r2SCAN+U run on lanthanum nickel cobalt oxide (La₂NiCoO₆) (No. 14) finished: maximum local magnetic moment = 1.54 μ_B, J_s = 0.30 T, E(lowest non-FM order) − E(FM) = 48 meV per magnetic atom
r2SCAN run on Mn2Ni4SnGe (R-3m) finished: maximum local magnetic moment = 3.71 μ_B, J_s = 1.01 T, magnitude of the spin polarization at the Fermi level = 24 %, E(lowest non-FM order) − E(FM) = 15 meV per magnetic atom